First-principles data

With rev-vdW-DF2, we obtain for a sheet of ordered Sn0.5Ge0.5Se (space group Pmc2_1, No. 26) (number of layers: 1) (remark: doubtful) a CBM depth below vacuum of 3.4 eV.